DFT results

Formula	Symmetry	System	Method	Remark	Heat of formation [eV per atom]
K2Ni3Se4	Fddd	-	r2SCAN+rVV10	doubtful: it includes the strain energy of another functional's geometry	-0.73
In₄TeSe₂S	-	two-dimensional structure	r2SCAN meta-GGA	-	-0.62
V3Ni2	I4/mmm	-	vdW-DF	doubtful: it includes the strain energy of another functional's geometry	-0.13
Sn6Si3Ge	Cm	-	DFT (PBEsol)	-	0.09
Ta₂MoN₃	#189	-	DFT (PBEsol)	-	-1.06
Ca₆Sn₂NF	#225	-	DFT (PBEsol)	-	-1.33
La2SnO	P4/nmm	-	DFT (PBEsol)	-	-1.92
BaCaZn	#12	-	DFT-LDA	doubtful: it includes the strain energy of another functional's geometry	0.02
Mg₉Si₅	#176	-	TM	doubtful: it includes the strain energy of another functional's geometry	-0.14
CsAu₂F₇	#15	-	DFT (PBEsol)	-	-1.48
CaMg₃C₆	#6	-	HSE06 hybrid DFT	-	0.08
Zr₆RuTe₂	#189	-	DFT (PBEsol)	-	-0.64
Ca₄MgNbO₆	#12	-	DFT (PBEsol)	-	-2.64
ZrSn₃Se₈	#10	-	rev-vdW-DF2	-	-0.54
TiVSnS6	R3	-	vdW-DF3-opt1	doubtful: it includes the strain energy of another functional's geometry	-0.94
ScHf₂Si₂	#127	-	r2SCAN+SOC	doubtful: it includes the strain energy of another functional's geometry	-0.79